Computed values

Formula; Case; Functional; Remark; Energy of the molecule beside the bond before it reacts (relative to the free gas and the empty glass) [eV]
amorphous ZrO2 network; reaction Zr-O + HBr → Zr-Br + H-O of one molecule with one Zr-O bond, at one 2.18 Å bond picked as typical, with the attacked Zr bonded to 7 O, and the leaving O to 3 Zr at angles of 102° and 103° to the bond; r2SCAN+rVV10; "not checked against measurements; a learned potential made the glass; other bonds change too; the search is unsure in glasses with a metal"; 4.07
amorphous Ga2O3; reaction Ga-O + NH3 → Ga-NH2 + H-O of one molecule with one Ga-O bond, at one 1.78 Å bond picked for a low transition state, with the attacked Ga bonded to 4 O, and the leaving O to 2 Ga at an angle of 140° to the bond; r2SCAN on r2SCAN+rVV10 geometries; "not checked against measurements; a learned potential made the glass; other bonds change too; the search is unsure in glasses with a metal"; 0.12
amorphous Si40O40N18C10H14 cell representing SiOCN with 11 at.% H; reaction Si-N + CH3OH → Si-OCH3 + H-N of one molecule with one Si-N bond, at one 1.74 Å bond picked as typical, with the attacked Si bonded to 2 O and 2 N, and the leaving N to 3 Si at angles of 107° and 124° to the bond; r2SCAN on r2SCAN+rVV10 geometries; "not checked against measurements; the glass is a bond-switching model"; -0.41
amorphous ZnSnO3 network; reaction Zn-O + H2O → Zn-OH + H-O of one molecule with one Zn-O bond, at one 2.01 Å bond picked for a low transition state, with the attacked Zn bonded to 4 O, and the leaving O to 2 Sn and 1 Zn at angles of 98° and 132° to the bond; r2SCAN+rVV10; "not checked against measurements; a learned potential made the glass; other bonds change too; the search is unsure in glasses with a metal; includes a lasting rearrangement of the glass"; -0.53